Calculated properties

monoclinic AlLaSeS (No. 6), +0.8% biaxial strain in the (001) plane | HISS (remark: without LO-TO splitting) | highest Γ-point phonon frequency: 341 1/cm
cubic InZnCoZr (No. 216) | vdW-DF3-opt1 | V/N: 15.9 A^3/atom
AgCu2SbTe4 (I-42m), at 6 GPa | DFT (r2SCAN) | DOS within ~0.2 eV of E_F: 0.107 states/eV per atom
B4NPAs2 (Pm) | DFT (r2SCAN) | V/N: 11.1 A^3/atom
trigonal PdTeSe (No. 156) | hybrid DFT (HSE06) | DOS within ~0.4 eV of E_F: 0.335 states/eV per atom
monoclinic Tl2Li2STe3 (No. 5) | hybrid DFT (HSE06) | computed VBM–CBM gap: 1.35 eV
ScInN2 (C2/m) | mBEEF | E_f: -0.91 eV atom⁻¹
monoclinic TiSTe (No. 12) | r²SCAN+rVV10 (remark: without LO-TO splitting) | highest Γ-point phonon frequency: 364 1/cm
hexagonal Zn2BeSTe2 (No. 186) | DFT (PBEsol) | conduction-band effective mass: 0.16 m0
orthorhombic W2N (No. 58), on the lattice of Nb2N | rev-vdW-DF2 | DOS within ~0.2 eV of E_F: 0.574 states/eV per atom
tetragonal PbHfO4 (No. 113), on the lattice of HfSnO4 | hybrid DFT (HSE06) | computed lowest direct band-gap energy E_dir: 3.200 eV
tetragonal Be2SrPAs (No. 107) | DFT (PBEsol) | E_f: -0.68 eV atom⁻¹
tetragonal CuRuAlCo (No. 139) | DFT (PBEsol) | computed VBM–CBM gap: 0.00 eV
L21 AlCo2Cr | hybrid DFT (HSE06) | DOS within ~0.2 eV of E_F: 0.292 states/eV per atom | spin polarization near the Fermi level: 79.07 % | maximum atom-resolved spin moment: 1.201 μB
orthorhombic KTlRb2H4 (No. 65), on the lattice of CsRb2KH4 | DFT (r2SCAN) (remark: without LO-TO splitting) | highest Γ-point phonon frequency: 722 1/cm
MgLuCuP2 (P3m1) | DFT (PBEsol) | V/N: 17.8 A^3/atom